Calculated properties

| Crystal | Case | Theory | Remark | Log10 of the uptake rate on Cu(111) over that on SiO2 (150 °C) | Log10 of the uptake rate on Cu(111) over that on SiO2 (250 °C) | Log10 of the uptake rate on Cu(111) over that on SiO2 (350 °C) |
|---|---|---|---|---|---|---|
| clean Cu(111) vs. amorphous SiO2 with 4.1 OH/nm² | initial uptake of (cyclopentadienyl)tris(dimethylamido)hafnium after the inhibitor benzotriazole (100 Pa; a layer with a one-molecule gap in each cell wherever it stays), precursor at 10 Pa | transition-state theory on optB88-vdW//r²SCAN+rVV10 (no better than guessing on published processes) | r2SCAN+rVV10 missed its lab check on sticking probabilities; first steps on ideal surfaces, not a film's selectivity; one patch of a glass that a learned potential made; the slab has a lower form; this approach missed its lab check on selectivity; uptake on Cu(111) is rough; uptake on SiO2 is rough | -21.0 | -18.3 | -16.0 |